First-principles data

formula  symmetry  case  theory  remark  result
Nb3Si2  P4/mbm  substitutional lithium impurity at the silicon site, dopant: Li, 12.5%  r2SCAN meta-GGA  -  lattice constant a 6.752 Å; lattice constant c 3.472 Å; mean distance from the doped site to its 9 nearest neighbours 2.642 Å; change in volume per atom -0.355 %
Ta4IrCo  P4/mcc  neutral tantalum monovacancy, 24-atom supercell  DFT (PBEsol)  -  density of states within about 0.4 eV of the Fermi level 0.924 states/eV per atom
YHf5N6  C2/m  (010) surface, 14.5 Å film  HSEsol  doubtful: it includes the strain energy of another functional's geometry  surface energy 3.4 J/m²
SnSi6C  P3m1  -  r2SCAN meta-GGA  -  lattice constant a 3.748 Å; lattice constant c 12.62 Å
W5Ag2  C2/m  -  EAM (force field)  -  shear modulus (Hill average) 96.16 GPa; Young's modulus (Hill average) 251.8 GPa; Poisson's ratio (Hill average) 0.309; longitudinal speed of sound in a polycrystal 4.643 km/s; transverse speed of sound in a polycrystal 2.441 km/s; elastic Debye temperature 318.0 K
ordered Cd0.875Zn0.125S  Imm2  neutral cadmium monovacancy (site 2 of 4), 32-atom supercell  r2SCAN+D4  doubtful: the moment doesn't fit the electron count, so bands are partly filled on this k-mesh  net spin moment of the cell 1.675 μB; largest spin moment on one atom 0.170 μB
HgB2C8N8  P-3m1  -  r2SCAN+D3(BJ)  -  energy of formation 0.3 eV per atom
Cd2Hg3S2Te3(11-20)  R3m  4.4 Å thick film  HISS  -  calculated smallest direct gap 2.535 eV
KMg2Cd2As3  R-3m  -  HSE06 hybrid DFT  -  calculated smallest direct gap 0.808 eV
LaYNi4Sn2  P-6m2  -  r2SCAN meta-GGA  -  volume 19 Å³ per atom
BaNbNiAs2  I-4m2  neutral Ba vacancy, 25-atom cell  DFT (PBEsol)  -  density of states within about 0.4 eV of the Fermi level 0.595 states/eV per atom
NbRh2Al(110)  P4/mmm  4.1 Å thick film  r2SCAN meta-GGA  -  surface energy 2.4 J/m²
Rh3Pt12Cu  P4/mmm  Fe substituting for Pt (site 3 of 5), 8.33% Fe  HSE06 hybrid DFT  -  largest spin moment on one atom 3.759 μB
Pd8In  -  (110) film, about 12 Å thick ({100} on the underlying cubic axes), with Ni for the outermost Pd  DFT (PBEsol)  -  density of states within about 0.2 eV of the Fermi level 1.424 states/eV per atom; spin polarisation near the Fermi level -59.21 %; largest spin moment on one atom 0.707 μB
CaLaPt4In2  P-6m2  substitutional iron impurity at the platinum site (next to 3 Ca, 3 In, 1 La and 4 Pt), 1 out of 16  r2SCAN meta-GGA  -  density of states within about 0.4 eV of the Fermi level 0.465 states/eV per atom; spin polarisation near the Fermi level -11.99 %; largest spin moment on one atom 3.030 μB
Y4CuSn8  Pmm2  substitutional lutetium impurity at the yttrium site (site 2 of 4), 1 out of 8  rev-vdW-DF2  doubtful: it includes the strain energy of another functional's geometry  substitution energy 0.5 eV